Calculated properties

With HSE06 hybrid DFT, we obtain for the (0 0 1) surface plane of monoclinic K$_{2}$SnBr$_{4}$ [C2/m, No. 12] (15.7 Å film) an EA of 2.55 eV.
With DFT (PBEsol), we obtain for Pb at the Tl position (PbTl) in monoclinic Tl$_{2}$PdHgCl$_{6}$ [C2/m, No. 12] (1 in 6) a substitution energy of 0.20 eV.
With r2SCAN meta-GGA, we obtain for Sr2WO5 [C2] an arithmetic mean of the Voigt and Reuss shear moduli of 22.48 GPa, an E$_{Hill}$ of 60.29 GPa, a Poisson's ratio (Hill) of 0.341, a longitudinal sound speed in the polycrystalline material of 4.218 km s⁻¹, a polycrystalline transverse sound velocity of 2.073 km s⁻¹ and a θ$_{D}$^el of 267.4 K.
Calculations on the (1 0 0) surface plane of D1a MoNi$_{4}$ (11.3 Å film) with r2SCAN meta-GGA yield a mean distance to the closest neighbouring atom of 2.446 Å, a film thickness t from the outermost nuclear positions of 10.44 Å and a min. internuclear distance of 2.386 Å.
With PBEsol+SOC, we obtain for orthorhombic La$_{3}$IrO$_{7}$ [Cmcm, No. 63] (remark: doubtful) a net magnetization of 0.09 μ_B/atom.
With PET-OMat-S (machine-learned potential), we obtain for Ta substituting for Ti (site 2 of 2) in Ti8GaC4 [C2/m] (1 in 16) a substitution energy of 0.24 eV.
With DFT (PBEsol), we obtain for Co substituting for Mg in orthorhombic MgSiN2 [Pna21] (1 in 8) a net spin magnetic moment per cell of 3 Bohr magnetons and a maximum atom-resolved spin moment of 2.270 Bohr magnetons.
With HSE06 hybrid DFT, we obtain for the (100) surface of Sr2HgAsSb [Cmc21] (4.6 Å film) an ionisation energy of 3.61 eV.